First-principles data

Formula  Symmetry  Functional  Remark  Result
Na4TlI5  Immm  PBEsol  -  hole eff. mass (directional harmonic avg.) 0.592 m_0; arithmetic mean of the Voigt and Reuss shear moduli 8.26 GPa; isotropic Young's modulus in the Voigt–Reuss–Hill (VRH) scheme 21.32 GPa; Poisson's ratio (Voigt–Reuss–Hill average) 0.291; longitudinal acoustic velocity (polycrystalline average) 2.509 km/s
Bi2In2Te5S  Pm  SCAN+rVV10  doubtful: the gap is so narrow that the bands may be inverted  hole eff. mass (directional harmonic avg.) 0.436 m_0
CoTeBr  C2/m  r²SCAN+rVV10  doubtful  hole eff. mass (directional harmonic avg.) 1.571 m_0
ordered RbMg₀.₅Zn₀.₅AuTe₂  C222, #21  OFR2  -  hole eff. mass (directional harmonic avg.) 0.667 m_0
ordered K₀.₅Li₀.₅NbO₃  R3, #146  PBEsol  -  hole eff. mass (directional harmonic avg.) 3.173 m_0; arithmetic mean of the Voigt and Reuss shear moduli 25.72 GPa; isotropic Young's modulus in the Voigt–Reuss–Hill (VRH) scheme 66.29 GPa; maximum zone-centre vibrational frequency of the computational cell 774.3 cm⁻¹; Poisson's ratio (Voigt–Reuss–Hill average) 0.289; longitudinal acoustic velocity (polycrystalline average) 4.880 km/s
ordered Rb₀.₅Na₀.₅PbSb₀.₇₅As₀.₂₅  Cm, #8  HSE06  -  hole eff. mass (directional harmonic avg.) 0.372 m_0; RbNaPb₂As₂–RbNaPb₂Sb₂ mixing energy (P3m1 endmembers as reference) 3.370 meV/atom
BiSbOS₂  Cmc2₁, #36  r2SCAN  -  hole eff. mass (directional harmonic avg.) 0.554 m_0; optical transition energy (median) 4.101 eV; Bi₂OS₂–Sb₂OS₂ mixing energy (Cmc21 endmembers as reference) 11.20 meV/atom
SnPdScLi  F4̄3m, #216  LDA  -  hole eff. mass (directional harmonic avg.) 0.354 m_0
Si₄SOSe₆  Cm, #8  BEEF-vdW  -  hole eff. mass (directional harmonic avg.) 2.091 m_0
TlAuI6  C2/m  optB88-vdW  -  hole eff. mass (directional harmonic avg.) 1.074 m_0
PbCs₂Cl₂At₂  I4/mmm, #139  LDA  -  hole eff. mass (directional harmonic avg.) 0.645 m_0
Al₂S₂Se  I4₁md, #109  PBEsol  -  hole eff. mass (directional harmonic avg.) 1.837 m_0; arithmetic mean of the Voigt and Reuss shear moduli 19.49 GPa; isotropic Young's modulus in the Voigt–Reuss–Hill (VRH) scheme 47.80 GPa; stiffness matrix element C11 70.22 GPa; stiffness matrix element C12 10.37 GPa; stiffness matrix element C13 13.40 GPa
Hf₂TeS₃Cl₄  Cm, #8  LDA  -  hole eff. mass (directional harmonic avg.) 1.509 m_0
Ba₃Si₂GeO₉  R3̄m, #166  r2SCAN  -  hole eff. mass (directional harmonic avg.) 1.658 m_0; arithmetic mean of the Voigt and Reuss shear moduli 89.07 GPa; isotropic Young's modulus in the Voigt–Reuss–Hill (VRH) scheme 220.9 GPa; stiffness matrix element C11 265.4 GPa; stiffness matrix element C12 93.78 GPa; stiffness matrix element C13 42.28 GPa
Ag4Zn4AlGa3Te12  P1  r2SCAN  doubtful  hole eff. mass (directional harmonic avg.) 0.627 m_0
AcLi₃AsP  C2/m, #12  PBEsol  -  hole eff. mass (directional harmonic avg.) 0.370 m_0; arithmetic mean of the Voigt and Reuss shear moduli 40.78 GPa; isotropic Young's modulus in the Voigt–Reuss–Hill (VRH) scheme 97.63 GPa; maximum zone-centre vibrational frequency of the computational cell 426.9 cm⁻¹; Li₃AcP₂–Li₃AcAs₂ mixing energy (P3̄m1 endmembers as reference) 2.181 meV/atom; Poisson's ratio (Voigt–Reuss–Hill average) 0.197